Calculated properties

A substitutional gold dopant in elemental silicon (charge +1, spin 1, about Cs symmetry, nucleus: Si with 3 Si at 2.34 to 2.35 Å and 1 Au at 2.44 Å, 2.44 Å from the atom with the most spin) was studied in PBEsol on HSE06 geometries (remark: the ground state is unsure; the isotropic part lacks core polarization), where its ²⁹Si isotropic hyperfine coupling constant equals -32.3 MHz and its ²⁹Si anisotropic hyperfine parameter b (with A∥ = a + 2b) equals -12.6 MHz.